Ru (space group P63/mmc), Li_Ru defect by optB86b-vdW on r2SCAN geometries (remark: not checked against measurements) => E_sol(Li) vs. bulk Li 1.08 eV
TaN (space group P-62m), V_Ta–O complex, lowest-energy Ta site, O coordinated by 3 Ta and 6 N, vacancy formation energy included, O from H2O with H2 released, Ta referenced to the pure element by r2SCAN+rVV10 on rescaled r2SCAN geometries (remark: not checked against measurements) => energy of solution ΔE_sol (ZPE not included) 3.14 eV, heat of solution with the ZPE correction calculated in r2SCAN 2.95 eV
Cu atom inserted into amorphous La2Si2O7, in the 0 charge state, mean over the most stable site of each cell by DD-PBE0 on r2SCAN geometries (remark: not checked against measurements; a learned potential made the glass; charge or spin leaves the guest in some cells) => dissolution energy with respect to a free Cu atom -0.62 eV
PtAl2 (space group Fm-3m), O trapped at a vacancy of Al, O next to 3 Al, one Pt atom moved from its own site to a site of Al, including the vacancy's formation, O taken from O2 gas, removed Al referred to the pure element by DFT (r2SCAN) (remark: not checked against measurements) => energy of solution ΔE_sol (ZPE not included) -0.21 eV, heat of solution with zero-point correction -0.19 eV
Al (space group Fm-3m), one oxygen atom captured by a single vacancy, oxygen uptake from gaseous O2 at a site bordered by 3 Al, counting the cost of creating the vacancy by RPBE on rescaled r2SCAN geometries (remark: not checked against measurements) => energy of solution ΔE_sol (ZPE not included) -2.48 eV, heat of solution with the ZPE correction calculated in r2SCAN -2.44 eV
interstitial Ca impurity in hydrogenated silicon carbonitride dielectric (amorphous SiCN:H, [H] = 39 at.%), in the 0 charge state, mean over the most stable site of each cell by DFT (r2SCAN) (remark: not checked against measurements; the glass is a bond-switching model) => incorporation energy with respect to bulk Ca -0.73 eV, dissolution energy with respect to a free Ca atom -2.84 eV
TaSi2 (space group P6222), Ti_Ta defect, rich limits from the elemental reference phases or the onset of spontaneous vacancy formation, neglecting secondary compound phases by PBEsol on r2SCAN geometries (remark: not checked against measurements) => heat of solution of bulk titanium at the Ta-rich limit -0.42 eV, heat of solution of bulk titanium at the Si-rich limit -2.16 eV
Cu (space group Fm-3m), I_i defect, most stable site, I takes a site of Cu and pushes that atom out, I next to 13 Cu, host Cu displaced off the lattice sites, I taken from HI with release of H2 by DFT (r2SCAN) (remark: not checked against measurements; the small cell strains the interstitial, raising its energy) => energy of solution ΔE_sol (ZPE not included) 6.37 eV, heat of solution with zero-point correction 6.38 eV
AlTi2C (space group P63/mmc), Mo_i defect by DFT (r2SCAN) (remark: not checked against measurements) => E_sol(Mo) vs. bulk Mo 2.23 eV
Bi atom inserted into amorphous SiO2, charge state +1, EF at midgap, averaged over the lowest-energy site of each cell by PBEsol on r2SCAN geometries (remark: not checked against measurements; a learned potential made the glass) => incorporation energy with respect to bulk Bi 2.94 eV, dissolution energy with respect to a free Bi atom 0.04 eV
AlNi (space group Pm-3m), Fe_Ni defect by RPBE on r2SCAN geometries (remark: not checked against measurements) => solution energy of Fe relative to bulk Fe and bulk Ni 0.70 eV
an extra Al atom in amorphous Y2Si2O7, charge +3, Fermi level at mid-gap, mean over cells' lowest sites by r2SCAN+rVV10 on r2SCAN geometries (remark: not checked against measurements; a learned potential made the glass) => incorporation energy with respect to bulk Al -3.58 eV, dissolution energy with respect to a free Al atom -7.32 eV
glassy Si4O5N2, one Ar atom, lowest-energy site in one cell, centered 2.71 Å from the nearest atom of the pristine glass, shortest contact Ar–O 2.85 Å by r2SCAN on r2SCAN+rVV10 geometries (remark: not checked against measurements; a learned potential made the glass) => E_sol (vs. free gas, < 0 if bound) 0.22 eV
glassy Si2N2O, one Kr atom, lowest-energy site in one cell, centered 2.63 Å from the nearest atom of the pristine glass, shortest contact Kr–O 2.82 Å by r2SCAN on r2SCAN+rVV10 geometries (remark: not checked against measurements; a learned potential made the glass) => E_sol (vs. free gas, < 0 if bound) 0.75 eV
interstitial Ru in a-SiOₓ with stoichiometry parameter x = 1.5, in the 0 charge state, mean over the most stable site of each cell by DFT (r2SCAN) (remark: not checked against measurements; the glass is a bond-switching model) => incorporation energy with respect to bulk Ru 1.32 eV, dissolution energy with respect to a free Ru atom -4.95 eV
porous organosilicate glass (SiCOH) with two methyl groups to three Si (modelled as Si27C18O45H54), one triplet O2 molecule, at one cell's lowest site, centred 2.6 Å from the nearest atom of the undisturbed glass, closest contact O to H 2.58 Å by PBE0-D3(BJ) on r2SCAN+rVV10 geometries (remark: not checked against measurements; the glass is a bond-switching model; the search can miss sites where the gas takes an electron or reacts) => E_sol (vs. free gas, < 0 if bound) -0.14 eV
Ti atom inserted into amorphous W2C, relaxed from the largest voids, site-averaged by PBEsol on r2SCAN geometries (remark: not checked against measurements; a learned potential made the glass; the glass settled further at some sites) => incorporation energy with respect to bulk Ti -0.99 eV
Al2Cu (space group I4/mcm), Ni_Cu defect by optB86b-vdW on r2SCAN geometries (remark: not checked against measurements) => solution energy of Ni relative to bulk Ni and bulk Cu -0.91 eV
single Cu impurity atom in a bond-switched amorphous SiO2 network at ordinary density, charge state +2, EF at midgap, averaged over the lowest-energy site of each cell by DD-PBE0 on r2SCAN geometries (remark: not checked against measurements; the glass is a bond-switching model) => dissolution energy with respect to a free Cu atom -0.19 eV
glassy HfO2, one He atom, lowest-energy site in one cell, centered 2.13 Å from the nearest atom of the pristine glass, shortest contact He–O 2.24 Å by rev-vdW-DF2 on r2SCAN+rVV10 geometries (remark: not checked against measurements; a learned potential made the glass) => E_sol (vs. free gas, < 0 if bound) 0.69 eV
AlRu (space group Pm-3m), Pt_Al defect by RPBE on r2SCAN geometries (remark: not checked against measurements) => solution energy of Pt relative to bulk Pt and bulk Al 1.73 eV
TiRu (space group Pm-3m), V_Ru–H complex, H neighboring 1 Ru and 4 Ti, vacancy creation included, reference states: H2(g) for added H, elemental ruthenium for removed Ru by DFT (r2SCAN) (remark: not checked against measurements) => energy of solution ΔE_sol (ZPE not included) 2.40 eV, heat of solution with zero-point correction 2.46 eV
TiN (space group Fm-3m), W_i defect by optB86b-vdW on r2SCAN geometries (remark: not checked against measurements) => E_sol(W) vs. bulk W 11.34 eV
WN (space group Pm-3m), V_N–H complex, hydrogen absorbed from gaseous H2 at a site bordered by 4 W, counting the cost of creating the vacancy by moving one N to its elemental phase by RPBE on rescaled r2SCAN geometries (remark: not checked against measurements) => energy of solution ΔE_sol (ZPE not included) 1.65 eV, heat of solution with the ZPE correction calculated in r2SCAN 1.67 eV